We ran PBEsol on wz-Al0.67Sc0.33N with a cation-site La concentration of 16.7% ((0001) film, +3% biaxial strain, one Al24Sc16La8N48 SQS) (remark: the same calculation in r2SCAN+rVV10 missed its lab check) and found that its basal-plane high-frequency permittivity ε∞,11, 3 ∥ c is 6.43 and its extraordinary component of the high-frequency dielectric tensor, E ∥ c is 6.72. When wurtzite AlN with In on 33.3% of the cation sites ((0001) film at -2% biaxial strain, one quasi-random Al32In16N48 cell) is calculated with r2SCAN (remark: the same calculation in r2SCAN+rVV10 missed its lab check), the basal-plane high-frequency permittivity ε∞,11, 3 ∥ c is 4.92 and the extraordinary component of the high-frequency dielectric tensor, E ∥ c is 5.22. When wz-AlN with a cation-site B concentration of 8.33% ((0001) film, -2% biaxial strain, one Al44B4N48 SQS) is calculated with r²SCAN+rVV10 (remark: this method missed its lab check), the basal-plane high-frequency permittivity ε∞,11, 3 ∥ c is 4.21 and the extraordinary component of the high-frequency dielectric tensor, E ∥ c is 4.47. When layer-ordered wurtzite AlN with In on 25% of cation sites, filling one basal plane after the next adjacent one (no applied stress or strain, modeled with an Al36In12N48 cell) is calculated with r²SCAN+rVV10 (remark: this method missed its lab check), the basal-plane high-frequency permittivity ε∞,11, 3 ∥ c is 4.83 and the extraordinary component of the high-frequency dielectric tensor, E ∥ c is 5.13.